First-principles data

With DFT-PBE, we obtain for WNbCN (Pmm2) a density of states within about 0.4 eV of the Fermi energy of 0.125 states/eV per atom.
With DFT (LDA), we obtain for a neutral Al vacancy (V_{Al}) in AlTi₆SiC₄ (P6̄m2) (48-atom host supercell) a density of states within about 0.4 eV of the Fermi energy of 0.406 states/eV per atom.
Calculations on MoTaS₄ (Pmmn) with LDA (VWN) (remark: doubtful) yield a density of states within about 0.4 eV of the Fermi energy of 0.429 states/eV per atom.
With DFT (r2SCAN), we obtain for W substituting for Ti in ZnTiIr2 (Fm-3m) (7.69% W) (remark: doubtful) a density of states within about 0.4 eV of the Fermi energy of 0.261 states/eV per atom.
With DFT-PBE, we obtain for a neutral Pd vacancy in MnP-type PdSi (Pnma) (32-atom cell) a density of states within about 0.4 eV of the Fermi energy of 0.284 states/eV per atom.
With PBE+rVV10L, we obtain for Al₂InSrSb (P3m1) a density of states within about 0.4 eV of the Fermi energy of 0.309 states/eV per atom.
Calculations on a W substitutional on Ti (W_{Ti}) in TaTiC₂ (R3̄m) (substituted fraction x = 1/7) with DFT-PBEsol yield a density of states within about 0.4 eV of the Fermi energy of 0.303 states/eV per atom.
Calculations on an In substitutional on Mg (In_{Mg}) in CdMgSc₆C₂ (Fm3̄m) (substituted fraction x = 1/4) with DFT-PBEsol (remark: doubtful) yield a density of states within about 0.4 eV of the Fermi energy of 0.882 states/eV per atom.
Calculations on a neutral Ge vacancy (V_{Ge}) (site 3 of 3) in Si₂CGe (Pm) (24-atom host supercell) with DFT (LDA) yield a density of states within about 0.4 eV of the Fermi energy of 0.169 states/eV per atom.
Calculations on WMoTe4 (Pmn21) with optB86b-vdW yield a density of states within about 0.4 eV of the Fermi energy of 0.333 states/eV per atom.
Calculations on an In substitutional on Pd (In_{Pd}) in Pt₂Pd₂GeSn (Pmmm) (doped with 12.5% indium) with DFT-PBEsol yield a density of states within about 0.4 eV of the Fermi energy of 0.309 states/eV per atom.
With DFT-PBE, we obtain for a neutral N interstitial in HfTi2N3 (I4/mmm) (30-atom cell) a density of states within about 0.4 eV of the Fermi energy of 0.334 states/eV per atom.
Calculations on a Hf substitutional on Zr (Hf_{Zr}) (site 3 of 3) in Zr₅CN₄ (R3̄m) (doped with 5% hafnium) with DFT-PBEsol yield a density of states within about 0.4 eV of the Fermi energy of 0.292 states/eV per atom.
With r2SCAN+D3(BJ), we obtain for the neutral Li interstitial (Liᵢ) in W₃NbS₈ (Pmm2) (24-atom host supercell) a density of states within about 0.4 eV of the Fermi energy of 0.126 states/eV per atom.
Calculations on a Ni substitutional on Ir (Ni_{Ir}) in Pt₃IrSi₄ (Pm) (substituted fraction x = 1/4) with DFT-PBE yield a density of states within about 0.4 eV of the Fermi energy of 0.237 states/eV per atom.
With rev-vdW-DF2, we obtain for a Rh substitutional on Pt (Rh_{Pt}) in PtTiSe₂Te₂ (P3̄m1) (substituted fraction x = 1/4) a density of states within about 0.4 eV of the Fermi energy of 0.627 states/eV per atom, a cell spin magnetic moment of 0.011 μ_B and a largest atomic spin magnetic moment of 0.003 μ_B.